Computed values

monoclinic MoYN3 (P21/m, monoclinic), (110) facet, 6.0 Å film
functional: r²SCAN+rVV10
theoretical direct gap Eg,dir: 1.910 eV

monoclinic Ga5In3Te4Se4 (Pm, monoclinic), neutral Se-on-Te antisite (site 4 of 4), 32-atom cell, from the pure elements
functional: PET-MAD-S 1.6+D3(BJ) (machine-learned potential)
ΔEf: -0.42 eV

monoclinic Ti5MgN6 (C2/m, monoclinic), (010) facet, 8.9 Å film
functional: SevenNet-0 (machine-learned potential)
E_surf: 2.65 J m-2

hexagonal AlCuZr (P-6m2, hexagonal)
functional: PET-MAD-S 1.6 (machine-learned potential)
shear modulus (VRH average): 58.27 GPa
modulus of elasticity (Hill average): 147.7 GPa
C11: 183.7 GPa
C12: 70.24 GPa
C13: 77.76 GPa
C33: 139.6 GPa